{"formula": "Al2NiTi3Zr3", "sg": "Amm2", "xc": "SevenNet-0 (machine-learned potential)", "enthalpy of formation [eV per atom]": -0.31}